Calculations on a Pb(Ge) center in ordered Ge₀.₂₅Si₀.₇₅ (P4̄m2) (ordered alloy) with r2SCAN (remark: may be far off, from a poor partition) yield a net atomic charge of Pb from Bader analysis, defect charge state 0 of -0.14 e.